Formula & Space group & Method & Calculated band gap [eV] \\
\hline
Li2UZr2S6 & C2/m, no. 12 & DFT-HSE06 & 0.00 \\
Ni3Pt2Sn4 & P3m1, no. 156 & DFT-r2SCAN & 0.00 \\
HgC2NH8Br3 & P21/m & DFT-HSE06 & 3.83 \\
PbMgTeO6 & P-31c, no. 163 & DFT-HSE06 & 1.67 \\
TlAcOBr2 & P4/nmm & DFT-HSE06 & 2.76 \\
Co4Ni8Rh & C2/m, no. 12 & DFT-r2SCAN & 0.00 \\
LiTlHPO3 & C2, no. 5 & DFT-HSE06 & 5.14 \\
TaP2NCl12 & C2/c & DFT-HSE06 & 4.17 \\
Rb5GdCr4O16 & P2/m, no. 10 & DFT-HSE06 & 3.88 \\
CsLaMnS3 & Cmcm, no. 63 & DFT-HSE06 & 3.07 \\
Ba2CdGe2O7 & P-421m & DFT-r2SCAN & 3.51 \\
AgBr3 & R-3m, no. 166 & DFT-HSE06 & 1.09 \\